Within DFT-PBEsol, W in place of Si at the WSi2(110) (tetragonal) / TaN(0001) (WC-type, Ta-terminated) coincidence interface (one antisite atom per 0.71 nm², matched at 4:9 surface cells, rotated by 0.2°, TaN strained by 3.1% and 2.3%) (remark: the same calculation in r2SCAN missed its lab check; an idealized interface, with no sites tried inside the TaN; the conductor would break within itself first) is found to have a change in work of separation per antisite atom from the Rice–Wang model, antisite on the TaN fracture surface, negative for embrittlement of 2.32 eV.
Ni replacing Al at the coincidence-site interface joining the (110) face of NiAl to the N-terminated (000-1) face of wurtzite AlN (one antisite atom per 0.93 nm², matched at 8:11 surface cells, rotated by 12.4°, AlN strained by 3.7% and -2.7%) was studied in DFT-r2SCAN (remark: this method missed its lab check; an idealized interface, with no sites tried inside the AlN; the conductor would break within itself first), where its change in work of separation per antisite atom from the Rice–Wang model, antisite on the NiAl fracture surface, negative for embrittlement equals 0.27 eV and its change in the ideal work of separation per unit area, antisite on the NiAl fracture surface equals 0.05 J/m2.